Computed values

## Cs2GeCl5Br (I4mm, tetragonal)
HLE17 results
computed energy band gap: 2.33 eV

## ScSnCl5 (Immm, orthorhombic)
r2SCAN meta-GGA results
formation energy per atom: -1.77 eV atom⁻¹